First-principles data

compound; symmetry; method; remark; E_form [eV per atom]
ordered ZnS0.5Se0.25Te0.25; I-42m, #121; r2SCAN; -; -0.80
Hf3Ir2PdZnIn2; Amm2; MACE-MPA-0 (machine-learned potential); -; -0.65
ScNb3Co8; R3m; HSE06; doubtful: it includes the strain energy of another functional's geometry; 0.38
LiInC; P63/mmc, #194; r2SCAN; -; 0.59
TiPtPb; F-43m, #216; SCAN; -; -0.80
Cu2HgGeSe2Te2; P1, #1; PET-MAD-S 1.6 (machine-learned potential); -; -0.21
Pd3Mg; I4/mmm, #139; RPA@r2SCAN; -; -0.48
Ba2AgMg4Al3; P-4m2; r2SCAN; -; -0.11
YAuGa; C2/m, #12; SevenNet-0 (machine-learned potential); -; -0.81
ordered Rb0.8K0.2I; Immm, #71; PET-OMat-S+D3(BJ) (machine-learned potential); -; -1.75
Ce2Pt4ZnAl3; P-4m2, #115; PET-OMat-S (machine-learned potential); -; -0.99
Ga2B3NP4; R3m, #160; PBEsol; -; 0.03
Ti3Si4Ge2; C2, #5; PBEsol; -; -0.59
ordered Ba0.5Ca0.5Sc2O4; F-43m, #216; HSE06; -; -3.48
AgZnPS2O2; C2, #5; PBEsol; -; -1.02
Au2CuPd7Sn2; Cm, #8; PBEsol; -; -0.33